[SevenNet-l3i5 (machine-learned potential)] SrIrZn2 (P63/mmc), (10-10) surface, 11.2 Å film: surface formation energy = 0.75 J/m^2
[PBEsol+D3(BJ)] MgB2C2 (Pnnm), (001) surface, 9.7 Å film (remark: doubtful: it includes the strain energy of another functional's geometry): surface formation energy = 3.08 J/m^2